DFT results

crystal	space group	functional	result	experiment
rock-salt TaC	Fm3̄m, cubic	r2SCAN	crystal density 14.40 g/cm3; energy above the convex hull of competing phases -26 meV/atom; density of states at the Fermi level 0.30 per eV per atom	density 14.5 g/cm³ (fcc)
KNaO	P4/nmm, tetragonal	r2SCAN	crystal density 2.68 g/cm3; energy above the convex hull of competing phases 2 meV/atom; cohesive energy 2.86 eV atom⁻¹	-
Ba₂NiZn	R3m, rhombohedral	r²SCAN+rVV10	crystal density 4.78 g/cm3; energy above the convex hull of competing phases 43 meV/atom; cohesive energy 2.85 eV atom⁻¹; density of states at the Fermi level 0.62 per eV per atom	-
ScS₂	Immm, orthorhombic	r2SCAN	crystal density 3.11 g/cm3; cohesive energy 5.02 eV atom⁻¹	-
Mg₃MoN₄	Pmn2₁, orthorhombic	r²SCAN+rVV10	crystal density 3.68 g/cm3; energy above the convex hull of competing phases -62 meV/atom; cohesive energy 4.86 eV atom⁻¹	-
Sr₂La₂O₅	Cmcm, orthorhombic	r²SCAN+rVV10	crystal density 5.69 g/cm3; energy above the convex hull of competing phases 64 meV/atom; cohesive energy 6.32 eV atom⁻¹	-
Co₂CuGe₂	Pmma, orthorhombic	r2SCAN	crystal density 8.62 g/cm3; energy above the convex hull of competing phases 25 meV/atom; cohesive energy 4.28 eV atom⁻¹; density of states at the Fermi level 0.41 per eV per atom	-
PbBi2S4	Pnma	r2SCAN	crystal density 6.84 g/cm3; energy above the convex hull of competing phases -1 meV/atom; cohesive energy 3.22 eV atom⁻¹	density 7.04 g/cm³ (galenabismuthite, 298 K)
SmPtSi	I4₁md, tetragonal	r2SCAN	crystal density 9.96 g/cm3; energy above the convex hull of competing phases -58 meV/atom; density of states at the Fermi level 0.62 per eV per atom	-
CaIn₁₀O₁₆	R3m, rhombohedral	r2SCAN	crystal density 6.32 g/cm3; energy above the convex hull of competing phases 90 meV/atom; cohesive energy 4.52 eV atom⁻¹	-
MgCd2Se2S	Cmc21	r²SCAN+rVV10	crystal density 4.61 g/cm3; energy above the convex hull of competing phases 42 meV/atom; cohesive energy 3.17 eV atom⁻¹	-
RbAg₂Sc₃Te₆	C2/m, monoclinic	r2SCAN	crystal density 5.27 g/cm3; energy above the convex hull of competing phases 4 meV/atom; cohesive energy 3.81 eV atom⁻¹	-
CoPbGe	F4̄3m, cubic	PBEsol	crystal density 10.28 g/cm3; energy above the convex hull of competing phases 397 meV/atom; density of states at the Fermi level 0.57 per eV per atom	-
MgHf₅N₆	C2/m, monoclinic	r2SCAN	crystal density 12.17 g/cm3; energy above the convex hull of competing phases 22 meV/atom; cohesive energy 7.02 eV atom⁻¹; density of states at the Fermi level 0.23 per eV per atom	-
HfPt8	I4/mmm	r²SCAN+rVV10	crystal density 20.76 g/cm3; energy above the convex hull of competing phases -35 meV/atom; cohesive energy 6.75 eV atom⁻¹; density of states at the Fermi level 0.92 per eV per atom	-
ST12 Ge	-	r2SCAN	crystal density 5.77 g/cm3; energy above the convex hull of competing phases 177 meV/atom; cohesive energy 3.70 eV atom⁻¹	density 5880 kg/m³ (γ, tP12, metastable, decompressed from high pressure); Ge (diamond, Fd-3m): cohesive energy 3.9 eV per atom
ZrVO₄	P2/c, monoclinic	r2SCAN	crystal density 5.49 g/cm3; energy above the convex hull of competing phases 10 meV/atom; cohesive energy 6.78 eV atom⁻¹	-
CuGa₃	Immm, orthorhombic	r2SCAN	crystal density 6.79 g/cm3; energy above the convex hull of competing phases 40 meV/atom; cohesive energy 3.13 eV atom⁻¹; density of states at the Fermi level 0.32 per eV per atom	-
LaGaTe₂	Pmc2₁, orthorhombic	r²SCAN+rVV10	crystal density 6.20 g/cm3; energy above the convex hull of competing phases 55 meV/atom; cohesive energy 4.29 eV atom⁻¹; density of states at the Fermi level 0.10 per eV per atom	-
Ba₅In₂Sb₆	Pbam, orthorhombic	r2SCAN	crystal density 5.42 g/cm3; energy above the convex hull of competing phases -14 meV/atom; cohesive energy 3.39 eV atom⁻¹	density 5.59 g/cm³ (orthorhombic, calculated from lattice parameters)
Ba₂Mg	I4/mmm, tetragonal	vdW-DF3-opt2	crystal density 3.53 g/cm3; energy above the convex hull of competing phases 1 meV/atom; density of states at the Fermi level 1.25 per eV per atom	-
Ag₅In₂Cl₁₂	C2/m, monoclinic	HSEsol	crystal density 4.37 g/cm3; energy above the convex hull of competing phases 28 meV/atom	-
Ca2AlTaO6	P21/c	r2SCAN	crystal density 5.76 g/cm3; energy above the convex hull of competing phases -31 meV/atom; cohesive energy 6.64 eV atom⁻¹	-
chalcopyrite MgSnAs₂	-	r2SCAN	crystal density 4.40 g/cm3; energy above the convex hull of competing phases -41 meV/atom; cohesive energy 3.08 eV atom⁻¹	-